We ran HSE06 hybrid DFT on Cs<sub>2</sub>HgGe (#63) and found that its calculated VBM–CBM gap is 0.55 eV.

When Be<sub>3</sub>TeSe<sub>2</sub> (#44) is calculated with r²SCAN+rVV10, the ΔE<sub>f</sub> is -0.75 eV/atom.

We ran r2SCAN meta-GGA on SrCuZn<sub>2</sub> (#63) and found that its electrical resistivity of a square nanowire 8 nm wide at 300 K (r2SCAN) is 20.8 micro-ohm cm.

When Ti3SnO8 (P-4m2) is calculated with r²SCAN+U, the bulk modulus K is 192 GPa.

When NdTaO<sub>4</sub> (neodymium tantalate) (#36) is calculated with r²SCANh (remark: 4f levels left out), the calculated minimum direct band gap is 5.10 eV and the calculated electronic band gap E<sub>g</sub> with SOC included is 4.85 eV.

We ran r2SCAN meta-GGA on Bi<sub>8</sub>TiF<sub>6</sub> (#59) and found that its calculated VBM–CBM gap is 1.18 eV.

When Bi<sub>2</sub>Nb<sub>3</sub>Te<sub>5</sub> (#160) is calculated with r²SCAN+rVV10, the V/N is 24.7 Å^3/atom.

When AlZr<sub>6</sub>N<sub>8</sub> (#225) is calculated with r2SCAN meta-GGA, the ΔE<sub>f</sub> is -1.78 eV/atom.